{"formula": "Zn3BeSe4", "sg": "I-42m", "case": "bands: hse06, direction: fastest, kelvin: 300, field: 100, length: 50", "xc": "ensemble Monte Carlo (on r²SCAN's valleys corrected by HSE06)", "maximum drift velocity of electrons [10⁷ cm/s]": 1.83, "field at which electrons reach 90% of their maximum velocity [kV/cm]": 32, "field at the electrons' peak velocity [kV/cm]": 41, "fall of the electrons' velocity between the field of its maximum and twice that field [%]": 36, "drift velocity of electrons at 100 kV/cm [10⁷ cm/s]": 1.03, "mean energy of electrons at 100 kV/cm [eV]": 0.795}
{"formula": "monoclinic Be₂Ge₂AsP₃", "sg": "C2", "case": "bands: hse06, direction: fastest, kelvin: 300, field: 100, length: 50, mass: 0.175, alpha: 0.4", "xc": "ensemble Monte Carlo (on r²SCAN's valleys corrected by HSE06, with an input set by hand)", "remark": "with an input chosen by hand", "maximum drift velocity of electrons [10⁷ cm/s]": 1.699, "field at which electrons reach 90% of their maximum velocity [kV/cm]": 21, "fall of the electrons' velocity between the field of its maximum and twice that field [%]": 13, "drift velocity of electrons at 100 kV/cm [10⁷ cm/s]": 1.31, "mean energy of electrons at 100 kV/cm [eV]": 0.822, "mean velocity of electrons over their first 50 nm at 100 kV/cm [10⁷ cm/s]": 2.81}
{"formula": "CaAl2Si2-type BaCd₂As₂", "case": "bands: r2scan, direction: fastest, kelvin: 300, field: 100, length: 50", "xc": "Monte Carlo on r²SCAN's valleys", "remark": "with couplings borrowed from higher states", "maximum drift velocity of electrons [10⁷ cm/s]": 1.34, "field at which electrons reach 90% of their maximum velocity [kV/cm]": 16, "field at the electrons' peak velocity [kV/cm]": 21, "fall of the electrons' velocity between the field of its maximum and twice that field [%]": 25, "drift velocity of electrons at 100 kV/cm [10⁷ cm/s]": 0.68, "mean energy of electrons at 100 kV/cm [eV]": 0.677}
{"formula": "tetragonal LiBeAs", "sg": "P4/nmm", "case": "bands: hse06, direction: fastest, kelvin: 300, field: 100, length: 50, screening: 0.0133", "xc": "ensemble Monte Carlo (on r²SCAN's valleys corrected by HSE06, with an input set by hand)", "remark": "with an input chosen by hand", "maximum drift velocity of electrons [10⁷ cm/s]": 1.39, "field at which electrons reach 90% of their maximum velocity [kV/cm]": 20, "fall of the electrons' velocity between the field of its maximum and twice that field [%]": 19, "drift velocity of electrons at 100 kV/cm [10⁷ cm/s]": 0.95, "mean energy of electrons at 100 kV/cm [eV]": 0.318, "mean velocity of electrons over their first 50 nm at 100 kV/cm [10⁷ cm/s]": 1.83}
{"formula": "chalcopyrite magnesium germanium phosphide", "case": "bands: hse06, direction: fastest, kelvin: 300, field: 100, length: 50, screening: 0.0169, height: 0.09", "xc": "ensemble Monte Carlo (on r²SCAN's valleys corrected by HSE06, with an input set by hand)", "remark": "with an input chosen by hand", "maximum drift velocity of electrons [10⁷ cm/s]": 0.50, "field at which electrons reach 90% of their maximum velocity [kV/cm]": 43, "fall of the electrons' velocity between the field of its maximum and twice that field [%]": 3, "drift velocity of electrons at 100 kV/cm [10⁷ cm/s]": 0.50, "mean energy of electrons at 100 kV/cm [eV]": 0.099, "mean velocity of electrons over their first 50 nm at 100 kV/cm [10⁷ cm/s]": 0.52}
{"formula": "spinel Y₂MgTe₄", "case": "bands: hse06, direction: fastest, kelvin: 300, field: 100, length: 50, mass: 0.5", "xc": "ensemble Monte Carlo (on r²SCAN's valleys corrected by HSE06, with an input set by hand)", "remark": "with an input chosen by hand", "maximum drift velocity of electrons [10⁷ cm/s]": 0.78, "field at which electrons reach 90% of their maximum velocity [kV/cm]": 120, "field at the electrons' peak velocity [kV/cm]": 160, "fall of the electrons' velocity between the field of its maximum and twice that field [%]": 28, "drift velocity of electrons at 100 kV/cm [10⁷ cm/s]": 0.60, "mean energy of electrons at 100 kV/cm [eV]": 0.100}
{"formula": "orthorhombic ordered Sr₀.₂₅Ca₀.₇₅O", "sg": "Cmmm", "case": "bands: hse06, direction: fastest, kelvin: 300, field: 300, length: 50", "xc": "ensemble Monte Carlo (on r²SCAN's valleys corrected by HSE06)", "maximum drift velocity of electrons [10⁷ cm/s]": 1.66, "field at which electrons reach 90% of their maximum velocity [kV/cm]": 800, "field at the electrons' peak velocity [kV/cm]": 1000, "drift velocity of electrons at 300 kV/cm [10⁷ cm/s]": 0.85, "mean energy of electrons at 300 kV/cm [eV]": 0.056, "mean velocity of electrons over their first 50 nm at 300 kV/cm [10⁷ cm/s]": 0.834}
{"formula": "iridarsenite (iridium diarsenide)", "case": "bands: hse06, direction: fastest, kelvin: 300, field: 100, length: 50, mass: 0.5", "xc": "ensemble Monte Carlo (on r²SCAN's valleys corrected by HSE06, with an input set by hand)", "remark": "with an input chosen by hand, still rising where the simulation ends", "maximum drift velocity of electrons [10⁷ cm/s]": 0.47}
{"formula": "trigonal barium zincate", "sg": "P3₁21", "xc": "ensemble Monte Carlo (on r²SCAN's valleys corrected by HSE06)", "maximum drift velocity of electrons [10⁷ cm/s]": 1.70, "field at which electrons reach 90% of their maximum velocity [kV/cm]": 360, "electron mobility along the field by Monte Carlo [cm²/(V s)]": 87, "mean energy of electrons at 100 kV/cm [eV]": 0.048, "mean velocity of electrons over their first 50 nm at 100 kV/cm [10⁷ cm/s]": 0.65, "drift velocity of electrons at 100 kV/cm [10⁷ cm/s]": 0.67}
{"formula": "Mg2Al2Se5", "sg": "P-3m1", "case": "bands: hse06, direction: fastest, kelvin: 300, field: 100, length: 50, height: 0.59", "xc": "ensemble Monte Carlo (on r²SCAN's valleys corrected by HSE06, with an input set by hand)", "remark": "with an input chosen by hand", "maximum drift velocity of electrons [10⁷ cm/s]": 1.81, "field at which electrons reach 90% of their maximum velocity [kV/cm]": 66, "field at the electrons' peak velocity [kV/cm]": 93, "fall of the electrons' velocity between the field of its maximum and twice that field [%]": 21, "drift velocity of electrons at 100 kV/cm [10⁷ cm/s]": 1.80, "mean energy of electrons at 100 kV/cm [eV]": 0.267}
{"formula": "alpha-SnSe", "sg": "Pnma", "case": "bands: hse06, direction: fastest, kelvin: 300, field: 100, length: 50, screening: 0.074", "xc": "ensemble Monte Carlo (on r²SCAN's valleys corrected by HSE06, with an input set by hand)", "remark": "with an input chosen by hand, with couplings borrowed from higher states", "maximum drift velocity of electrons [10⁷ cm/s]": 0.70, "field at which electrons reach 90% of their maximum velocity [kV/cm]": 80, "fall of the electrons' velocity between the field of its maximum and twice that field [%]": 15, "drift velocity of electrons at 100 kV/cm [10⁷ cm/s]": 0.69, "mean energy of electrons at 100 kV/cm [eV]": 0.305, "mean velocity of electrons over their first 50 nm at 100 kV/cm [10⁷ cm/s]": 0.74}
{"formula": "chalcopyrite BeSnAs₂", "case": "bands: hse06, direction: fastest, kelvin: 300, field: 100, length: 50, mass: 0.06, height: 0.43", "xc": "ensemble Monte Carlo (on r²SCAN's valleys corrected by HSE06, with an input set by hand)", "remark": "with an input chosen by hand, with couplings borrowed from higher states", "maximum drift velocity of electrons [10⁷ cm/s]": 2.02, "field at which electrons reach 90% of their maximum velocity [kV/cm]": 5.2, "field at the electrons' peak velocity [kV/cm]": 8.0, "fall of the electrons' velocity between the field of its maximum and twice that field [%]": 21, "drift velocity of electrons at 100 kV/cm [10⁷ cm/s]": 0.86, "mean energy of electrons at 100 kV/cm [eV]": 0.595}
{"formula": "orthorhombic SrZn₂O₃", "sg": "Immm", "xc": "ensemble Monte Carlo (on r²SCAN's valleys corrected by HSE06)", "remark": "still rising where the simulation ends", "maximum drift velocity of electrons [10⁷ cm/s]": 2.13}
{"formula": "orthorhombic K₂GeAs₂", "sg": "Ibam", "case": "bands: hse06, direction: fastest, kelvin: 300, field: 40, length: 50, mass: 0.4", "xc": "ensemble Monte Carlo (on r²SCAN's valleys corrected by HSE06, with an input set by hand)", "remark": "with an input chosen by hand, with couplings borrowed from higher states, still rising where the simulation ends", "maximum drift velocity of electrons [10⁷ cm/s]": 0.27}
{"formula": "tetragonal CsMg₄P₃", "sg": "P4/mmm", "case": "bands: hse06, direction: fastest, kelvin: 300, field: 100, length: 50, height: 0.6", "xc": "ensemble Monte Carlo (on r²SCAN's valleys corrected by HSE06, with an input set by hand)", "remark": "with an input chosen by hand", "maximum drift velocity of electrons [10⁷ cm/s]": 1.294, "field at which electrons reach 90% of their maximum velocity [kV/cm]": 130, "fall of the electrons' velocity between the field of its maximum and twice that field [%]": 16, "drift velocity of electrons at 100 kV/cm [10⁷ cm/s]": 0.94, "mean energy of electrons at 100 kV/cm [eV]": 0.096, "mean velocity of electrons over their first 50 nm at 100 kV/cm [10⁷ cm/s]": 0.86}
{"formula": "chalcopyrite BeSiAs2", "sg": "I-42d", "case": "bands: hse06, direction: fastest, kelvin: 300, field: 100, length: 50, deformation: 0.7", "xc": "ensemble Monte Carlo (on r²SCAN's valleys corrected by HSE06, with an input set by hand)", "remark": "with an input chosen by hand", "maximum drift velocity of electrons [10⁷ cm/s]": 1.25, "field at which electrons reach 90% of their maximum velocity [kV/cm]": 29, "fall of the electrons' velocity between the field of its maximum and twice that field [%]": 8, "drift velocity of electrons at 100 kV/cm [10⁷ cm/s]": 1.19, "mean energy of electrons at 100 kV/cm [eV]": 0.271, "mean velocity of electrons over their first 50 nm at 100 kV/cm [10⁷ cm/s]": 1.56}
{"formula": "Bi3InSe6", "sg": "R3m", "xc": "ensemble Monte Carlo (on r²SCAN's valleys corrected by HSE06)", "remark": "still rising where the simulation ends", "maximum drift velocity of electrons [10⁷ cm/s]": 0.80}
{"formula": "monoclinic Cu₂CdSiTeSe₃", "sg": "Cm", "case": "bands: hse06, direction: fastest, kelvin: 300, field: 100, length: 50, height: 0.09", "xc": "ensemble Monte Carlo (on r²SCAN's valleys corrected by HSE06, with an input set by hand)", "remark": "with an input chosen by hand", "maximum drift velocity of electrons [10⁷ cm/s]": 1.16, "field at which electrons reach 90% of their maximum velocity [kV/cm]": 15, "fall of the electrons' velocity between the field of its maximum and twice that field [%]": 18, "drift velocity of electrons at 100 kV/cm [10⁷ cm/s]": 0.72, "mean energy of electrons at 100 kV/cm [eV]": 0.591, "mean velocity of electrons over their first 50 nm at 100 kV/cm [10⁷ cm/s]": 2.66}
{"formula": "Cu2MgSiS4", "sg": "Pmn21", "case": "bands: hse06, direction: fastest, kelvin: 300, field: 100, length: 50, height: 0.4", "xc": "ensemble Monte Carlo (on r²SCAN's valleys corrected by HSE06, with an input set by hand)", "remark": "with an input chosen by hand", "maximum drift velocity of electrons [10⁷ cm/s]": 1.47, "field at which electrons reach 90% of their maximum velocity [kV/cm]": 45, "field at the electrons' peak velocity [kV/cm]": 64, "fall of the electrons' velocity between the field of its maximum and twice that field [%]": 29, "drift velocity of electrons at 100 kV/cm [10⁷ cm/s]": 1.23, "mean energy of electrons at 100 kV/cm [eV]": 0.298}
{"formula": "orthorhombic CsKSe₃", "sg": "Cmc2₁", "case": "bands: hse06, direction: fastest, kelvin: 300, field: 100, length: 50, screening: 0.11", "xc": "ensemble Monte Carlo (on r²SCAN's valleys corrected by HSE06, with an input set by hand)", "remark": "with an input chosen by hand", "maximum drift velocity of electrons [10⁷ cm/s]": 0.67, "field at which electrons reach 90% of their maximum velocity [kV/cm]": 170, "fall of the electrons' velocity between the field of its maximum and twice that field [%]": 14, "drift velocity of electrons at 100 kV/cm [10⁷ cm/s]": 0.43, "mean energy of electrons at 100 kV/cm [eV]": 0.061, "mean velocity of electrons over their first 50 nm at 100 kV/cm [10⁷ cm/s]": 0.42}
{"formula": "AgCd2GaS4", "sg": "I-42m", "case": "bands: hse06, direction: fastest, kelvin: 300, field: 100, length: 50, height: 1.02", "xc": "ensemble Monte Carlo (on r²SCAN's valleys corrected by HSE06, with an input set by hand)", "remark": "with an input chosen by hand", "maximum drift velocity of electrons [10⁷ cm/s]": 1.82, "fall of the electrons' velocity between the field of its maximum and twice that field [%]": 35, "drift velocity of electrons at 100 kV/cm [10⁷ cm/s]": 1.29, "mean velocity of electrons over their first 50 nm at 100 kV/cm [10⁷ cm/s]": 2.45}
{"formula": "trigonal SrMg₂As₂", "sg": "P3̄m1", "xc": "ensemble Monte Carlo (on r²SCAN's valleys corrected by HSE06)", "maximum drift velocity of electrons [10⁷ cm/s]": 1.14, "field at which electrons reach 90% of their maximum velocity [kV/cm]": 91, "electron mobility along the field by Monte Carlo [cm²/(V s)]": 150, "mean energy of electrons at 100 kV/cm [eV]": 0.152, "mean velocity of electrons over their first 50 nm at 100 kV/cm [10⁷ cm/s]": 1.06, "drift velocity of electrons at 100 kV/cm [10⁷ cm/s]": 1.08}
{"formula": "Ag2MgSiS4", "sg": "I-42m", "case": "bands: hse06, direction: fastest, kelvin: 300, field: 100, length: 50, mass: 0.28", "xc": "ensemble Monte Carlo (on r²SCAN's valleys corrected by HSE06, with an input set by hand)", "remark": "with an input chosen by hand", "maximum drift velocity of electrons [10⁷ cm/s]": 1.58, "field at which electrons reach 90% of their maximum velocity [kV/cm]": 87, "field at the electrons' peak velocity [kV/cm]": 120, "fall of the electrons' velocity between the field of its maximum and twice that field [%]": 29, "drift velocity of electrons at 100 kV/cm [10⁷ cm/s]": 1.53, "mean energy of electrons at 100 kV/cm [eV]": 0.193}
{"formula": "monoclinic rhodium diarsenide", "sg": "P2₁/c", "xc": "ensemble Monte Carlo (on r²SCAN's valleys corrected by HSE06)", "remark": "still rising where the simulation ends", "maximum drift velocity of electrons [10⁷ cm/s]": 0.35}